DFT results

Task: estimate the DFT-PBEsol result for SrMg3Cu (P21/m, No. 11).
Answer: density of states within about 0.2 eV of the Fermi level 0.544 states/eV per atom

Q: What does vdW-DF-C09 give for a (11-20)-oriented surface of TiCuAl (P-6m2, No. 187) (10.5 Å film)?
A: The density of states within about 0.2 eV of the Fermi level is 0.990 states/eV per atom.